DFT results

| compound | functional | remark | result |
|---|---|---|---|
| Fe adatom on a free-standing InSe monolayer containing a single top-layer Se vacancy | HSE06+rVV10 on r2SCAN+rVV10 geometries | not checked against measurements; leaving the opening costs more | through-sheet diffusion barrier from above, starting at the landing site 0.85 eV; penetration barrier from below, relative to the landing site 0.59 eV; E_b for penetration through the sheet, from the most stable site 1.70 eV |
| one Li atom on free-standing single-layer 1H-MoS₂ with 3 vacant S columns around one ring | r2SCAN+rVV10 | not checked against measurements | penetration barrier through the sheet from the landing site 2.71 eV |